DFT results

Ir (iridium) (Fm-3m), pair of substitutional aluminum (replacing iridium) and interstitial hydrogen atoms, 108-site supercell, pair separation 2.14 Å, 4 common host neighbors, H coordinated by 5 Ir by RPBE on rescaled r2SCAN geometries (remark: not checked against measurements) -> pair binding energy (positive when binding is favorable) 0.019 eV
the aqueous cleavage of the Si-O bond of SiF3-OSi(CH3)3 (a cluster model of a silylated oxide or low-k film) by OH⁻, 3 further explicit waters, etchant at 1 mol/L, associative path by LC-ωPBE-D3(BJ)/SMD//B3LYP-D4 (remark: this method missed its lab check; no saddle was found, so a constrained structure stands in for it) -> Gibbs energy of activation for TS1 measured from the separated reactants (Si-O formation and H transfer, 25 °C) 37.9 kJ mol⁻¹
N dopant at the O site of amorphous In-Zn-O with cation ratio In:Zn = 1:2, site-averaged by r²SCAN (remark: a learned potential made the glass; not checked against measurements, and a related check on crystals missed; a single hole may be bound too weakly) -> effective correlation energy U 0.14 eV
reaction Ni(dmap)* → Ni* + dmap* on Ni(111), dmap: 1-dimethylamino-2-propoxide by harmonic transition-state theory on r2SCAN+rVV10//rev-vdW-DF2 (remark: the same calculation in rev-vdW-DF2 missed its lab check on barriers; close to its periodic image, so may depend on the cell's size; no saddle, as the path falls straight to the products) -> log10 of the rate constant of the forward reaction in s⁻¹ at 200 °C 5.5, log10 of the rate constant of the forward reaction in s⁻¹ at 300 °C 6.6, log10 of the rate constant of the forward reaction in s⁻¹ at 400 °C 7.3, log10 k_b (s⁻¹ per site, unit coverages) at 300 °C 9.0
Mo adatom on free-standing O-doped 1H-WSe2 monolayer (one upper-face Se replaced by O), as adsorbed, bottom-side approach by r2SCAN+rVV10 (remark: this method missed its lab check) -> h above the central plane of the sheet -3.78 Å
second transition state in the aqueous cleavage of the B-O bond of B(OH)2-OSi(OH)3 (a cluster model of borosilicate glass) by F⁻, 3 further explicit waters, etchant at 1 mol/L, associative path; at this point: B-O breaks by B3LYP-D4/C-PCM -> length of the B–O bond to the leaving group 2.274 Å, imaginary frequency magnitude 138 cm^-1
amorphous HfO2 with 6.7 OH/nm², reaction C5HF6O2* + H* → Hhfac at a full inhibitor layer of hexafluoroacetylacetone (enol) (bound by Hhfac + OH* → C5HO2F6* + H2O; 2.5 per nm²), in-plane cell area 1.19 nm² by transition-state theory on ωB97M-V//r2SCAN+rVV10 (remark: r2SCAN+rVV10 missed its lab check on layers' densities and losses; one patch of a glass that a learned potential made) -> E_a(forward, 250 °C) in the Arrhenius rate law 1.76 eV, log10 of the forward rate constant in s⁻¹ at 250 °C -3.6, activation energy from the local Arrhenius slope for gaseous product desorption at 250 °C 0.68 eV, log10 of the desorption rate constant of the gaseous product in s⁻¹ at 250 °C 12.4
Hf_Mo defect in a free-standing 2H-MoSe2 monolayer by rev-vdW-DF2 (remark: such values missed their lab check) -> ε(+/0) − E_v -0.19 eV, E_c − ε(+/0) 1.68 eV, ε(+1/0) − E_vac -5.72 eV, ε(0/−) − E_v 0.53 eV, E_c − ε(0/−) 0.96 eV, ε(0/-1) − E_vac -5.00 eV
Si (silicon), Ta_i, charge 0, spin 1/2, about C3v symmetry, nucleus: Ta with 10 Si at 2.45 to 2.81 Å, part of the defect and with the most spin by HSE (remark: transition-metal guests' couplings missed their lab check; sensitive to the k-mesh; much of the isotropic part may be the PAW potential's error; the PAW potential made test molecules' isotropic parts too large; rough, as it's sensitive to the k-mesh; the orbital term is left out, and may be large; the isotropic part lacks core polarization; in a test radical the isotropic part was over 25% off the all-electron value) -> isotropic part a_iso of the ¹⁸¹Ta hyperfine tensor -73.4 MHz
clean Ta(110), ordered monolayer of the carboxylic acid C5H10O2 (R-COOH → RCOO* + ½ H2, R = butyl), molecular coverage 5.21 nm⁻², 2 per periodic cell by optB88-vdW on rev-vdW-DF2 geometries (remark: not checked against measurements; noisy by about 0.05 eV) -> bare-surface work function Φ_0 4.99 eV
the gas-phase reaction HCl + SiF(OSiH3)3 → HF + SiCl(OSiH3)3, second reactant: a molecular model of a fluoride; surface modeled: silica by transition-state theory with Eckart tunneling on CCSD(T)//ωB97X-D3(BJ) (remark: not checked against measurements) -> log10(k_∞/cm³ molecule⁻¹ s⁻¹) at 100 °C -38.7, log10(k_∞/cm³ molecule⁻¹ s⁻¹) at 200 °C -33.4, log10(k_∞/cm³ molecule⁻¹ s⁻¹) at 300 °C -29.9, log10(k_∞/cm³ molecule⁻¹ s⁻¹) at 400 °C -27.4
clean Ru(0001), reaction [C6H17N2Si]* + CoCp(CO)2 → [C6H17N2Si]Co(C5H5)(CO)* + CO (CoCp(CO)2 = dicarbonyl(cyclopentadienyl)cobalt) at a full inhibitor layer of bis(dimethylamino)dimethylsilane (bound by SiMe2(NMe2)2 → SiC6H17N2* + ½ H2; 1.9 per nm²), in-plane cell area 1.57 nm² by rev-vdW-DF2//r2SCAN+rVV10 (remark: not checked against measurements; its electronic state is in doubt) -> transition-state energy referenced to the reactants at infinite separation 1.48 eV, reaction barrier from the adsorbed state 1.93 eV
gaseous Y(C12H19N2)(C5H5)2 (C12H19N2 has SMILES CC(C)[N-]C(NC(C)C)=C1C=CC=C1), from the crystal with space group P21/c, 4 formula units per primitive cell by rev-vdW-DF2 -> dipole moment magnitude 6.10 D, Y-N bond length (avg.) 2.514 Å, Y-C bond length (avg.) 2.740 Å
gaseous SiCl(OMe)2⁻, singlet, anion of: chlorodimethoxosilicon by ωB97X-D3(BJ) -> silicon–chlorine distance 2.327 Å, shortest central atom–ligand distance d(Si–O) 1.694 Å, longest centre–ligand distance r_max(Si–O) 1.721 Å, minimum bond angle θ(Cl–Si–O) 95 degrees, largest Cl–Si–O bond angle 98 degrees, O–Si–O angle 98 degrees
Cu2O(100) with 5.6 bridging OH per nm² (a model of copper's native oxide), reaction [C2H5O]* + Ru(EtCp)2 → EtCp* + [C2H5O]Ru(EtCp) (Ru(EtCp)2 = bis(ethylcyclopentadienyl)ruthenium) at a full inhibitor layer of ethanol (bound by EtOH + OH* → C2H5O* + H2O; 5.6 per nm²), less one molecule per cell,, 1.43 nm² cell, gas at 10 Pa by transition-state theory on optB88-vdW//r2SCAN+rVV10 (remark: not checked against measurements; from a constrained structure, not a true saddle; the final products' energy is unknown; with estimated vibrations) -> log10(r_net / s⁻¹) per site at 150 °C, competing reactions neglected -46.7, log10(r_net / s⁻¹) per site at 250 °C, competing reactions neglected -37.9, log10(r_net / s⁻¹) per site at 350 °C, competing reactions neglected -31.8
clean Ge(001)-2×1, reaction C2H2(g) → C2H2* (addition to dangling bonds; one C atom bonds to each site) at neighbouring atoms of two dimers in one row (bare Ge and bare Ge), 2.56 nm² cell by rev-vdW-DF2//r2SCAN+rVV10 (remark: not checked against measurements) -> E_ads of the unreacted molecule (negative = bound) -0.40 eV, ΔE_rxn from the separated reactants to the product -0.08 eV
AlN in the NaCl (B1) structure containing 16.7% lutetium on the metal sites, fully relaxed, single Al40Lu8N48 SQS by r2SCAN+rVV10 -> volume per cation 18.37 Å3
reaction AlH2(CF3)(g) → AlH(CF3)(g) + H(g) by ωB97M-V//ωB97X-D3(BJ) (remark: not checked against measurements) -> D_0 3.63 eV
Nb on W's site in amorphous WN, mean over sites by r²SCAN (remark: a learned potential made the glass) -> QTAIM charge of Nb 1.71 e, V_B(Nb) 12.2 Å3, magnetic moment of the niobium atom, m(Nb) 0.0 Bohr magnetons, shortest Nb–X distance (X = any atom) 2.06 Å
gas-phase reaction Hf(MeCp)2Me(OMe) + NH3 → Hf(MeCp)2Me(NH2) + MeOH by transition-state theory on r2SCAN-D4//ωB97M-V (remark: not checked against measurements; the barrier from the reactants' complex may be much higher) -> common logarithm of the pseudo-unimolecular rate constant in s⁻¹ at 200 °C with the co-reactant at 100 Pa -7.5, common logarithm of the pseudo-unimolecular rate constant in s⁻¹ at 300 °C with the co-reactant at 100 Pa -6.0, common logarithm of the pseudo-unimolecular rate constant in s⁻¹ at 400 °C with the co-reactant at 100 Pa -4.9
H interstitial near the Al2O3/4H-SiC(0001) interface, 2.5 Å into the 4H-SiC from interface 1, the Si face, (0001), of 4H-SiC against Al2O3, bonded to 1 C + 1 Si at charge +1, bonded to 3 Si at charge -1 by TASK (remark: one site in one model; a metastable level in HSE06; the same calculation in HSE06 missed its lab check) -> (0/-1) charge transition level above the VBM of 4H-SiC 0.82 eV
anatase titanium dioxide, Na_i, Δμ_i = 0 for all elements, relative to the elemental phases by rev-vdW-DF2 with HSE06 band edges (remark: a lower state may be missing; not checked against measurements) -> defect formation energy at mid-gap -1.35 eV, ground-state defect charge for E_F − E_V = E_g/2 1 e
amorphous In-Ga-Zn oxide (In:Ga:Zn = 1:3:2), O atom (neighbours Ga at 1.81 Å (which has 3 O), Ga at 1.90 Å (4 O), Zn at 2.09 Å (4 O); 2.7 Å from the defect) at an O vacancy (charge +2; the missing O was bonded to 2 Ga and 1 Zn; nearest metals Ga at 2.3 Å, Zn at 2.7 Å, Ga at 3.2 Å, Ga at 3.4 Å and Zn at 3.5 Å) by r2SCAN with half a core hole (remark: such values missed their lab check; a learned potential made the glass) -> O K-edge XAS onset shift vs. the same atom in the defect-free structure -1.12 eV, O K-edge XAS centroid shift vs. the same atom in the defect-free structure -0.27 eV
BN (boron nitride) (F-43m), coherent (111) twin boundary, twin of rotation type, equibiaxial in-plane tensile strain of 2% by LDA on r2SCAN geometries -> fault-induced potential step ΔV (electron potential energy), crossing towards the cation face 0.050 eV